First-principles data

VMo3Te4S4 (space group Pm) by DFT-LDA -> electronic density of states near the Fermi level (within about 0.4 eV) 0.411 states/eV per atom
VTaC₂ (space group P4/mmm), neutral point defect Vac_{V}, 32-atom cell by DFT (r2SCAN) -> electronic density of states near the Fermi level (within about 0.4 eV) 0.421 states/eV per atom